hybrid DFT (HSE06) predicts that In in place of Ge at the interface of NiGe(010) on Ge(001) (1.55×10¹⁴ per cm²) (remark: a coarse k-mesh; an idealized interface; the same calculation in r2SCAN failed its lab check) has a change in electron barrier height upon doping of 0.05 eV. DFT (r2SCAN) gives B substituting for Si at the C54-TiSi₂(111)/Si(001) interface (0.56×10¹⁴ per cm²) (remark: another sort of site lies lower; an idealized interface; this method failed its lab check) a change in electron barrier height upon doping of 0.05 eV. DFT (r2SCAN) predicts that NiSi₂(001)/Si(001) interface with Ga substituted for Si (1.69×10¹⁴ per cm²) (remark: an idealized interface; this method failed its lab check) has a change in electron barrier height upon doping of 0.04 eV. DFT (r2SCAN) gives chlorine interstitial at the interface between CoSi₂(001) and Si₀.₅Ge₀.₅(001) (1.62×10¹⁴ per cm²) (remark: a lone dopant may differ; an idealized interface; this method failed its lab check) a change in electron barrier height upon doping of -0.05 eV.